formula	symmetry	method	formation enthalpy [eV/atom]
IrPt	R-3m	DFT-PBEsol	0.08